LDA gives a 2D sheet of Mn2SnS6 in C2/m, No. 12 (1 monolayer) a maximum atom-resolved spin moment of 3.268 μB.
r2SCAN+rVV10 gives a neutral Ga-on-Fe antisite defect (Ga_Fe) in Fe3GaSn2 in P6/mmm, No. 191 (36-atom host supercell) a maximum atom-resolved spin moment of 2.549 μB.
LDA gives a Cl-on-N substitution (Cl_N) (site 4 of 7) in Ta2Nb3V2N7 in P3m1, No. 156 (14.3% Cl-doped) (remark: doubtful) a maximum atom-resolved spin moment of 0.000 μB.
PBEsol predicts that a (1 0 0)-oriented surface of AgMnO2 in C2/m, No. 12 (10.7 Å thick) (remark: not the ground state) has a maximum atom-resolved spin moment of 3.330 μB.